Calculated properties

MgMnMo2N4 in P-3m1
functional: SevenNet-0 (machine-learned potential)
shear modulus (Hill average): 75.62 GPa
Young's modulus (Hill average): 206.2 GPa
elastic constant C11: 428.9 GPa
elastic constant C12: 288.6 GPa
elastic constant C13: 134.3 GPa
elastic constant C33: 352.7 GPa

In6AlGaN8 in Cm
functional: SevenNet-l3i5 (machine-learned potential)
shear modulus (Hill average): 59.62 GPa
Young's modulus (Hill average): 156.5 GPa
highest zone-centre vibration of the computed cell: 601.0 cm⁻¹
energy of mixing from In3GaN4 and In3AlN4 in the Cm structure: 0.018 meV/atom
Poisson's ratio (Hill average): 0.312
Vickers hardness (empirical estimate): 9.003 GPa